Computed values

compound	system	theory	remark	mean phonon-defect scattering rate from the mass change alone (0.5 THz) [ns⁻¹]	mean phonon-defect scattering rate from the mass change alone (1 THz) [ns⁻¹]	mean phonon-defect scattering rate from the mass change alone (1.5 THz) [ns⁻¹]	mean phonon-defect scattering rate from the mass change alone (2 THz) [ns⁻¹]	mean phonon-defect scattering rate from the mass change alone (3 THz) [ns⁻¹]	mean phonon-defect scattering rate from the mass change alone (4 THz) [ns⁻¹]
c-In₂O₃	In-site vanadium, 1 × 10²⁰ cm⁻³ defects in the +2 charge state on C2 indium sites, excluding phonon scattering by free carriers	HSE06 (partly with r2SCAN force constants) + T-matrix and Boltzmann transport	the same calculation in r2SCAN missed its lab check on dopants that give free carriers	0.0045	0.068	0.34	1.0	5.9	24